With r2SCAN, we obtain for a (10-10)-oriented Cu3 Zn1 surface (P6_3/mmc) (8.8 Å thin film) a surface energy of 1.39 J/m².